First-principles data

compound & symmetry & case & method & result \\
\hline
GeTiSe$_{3}$ & R$\bar{3}$ & at p = 4.5 GPa & MS0 & DOS near E$_{F}$ (about ±0.2 eV) 0.472 states/eV per atom; degree of spin polarisation around E$_{F}$ 73.17 %; max. atomic spin moment m$_{s}$ 0.426 μ_B \\
Cu3Se2 & R32 & at 12 GPa & r2SCAN+SOC & theoretical E$_{g}$ 0.00 eV \\